According to PBEsol, Mg at the symmetric Σ5 (310)[001] tilt GB in Mo (bcc) (segregant areal density 1.27 nm^-2) (remark: the same calculation in r2SCAN missed its lab check) has a most negative segregation energy among the sites, from the most stable site in bulk Mo (negative = attractive) of -0.19 eV.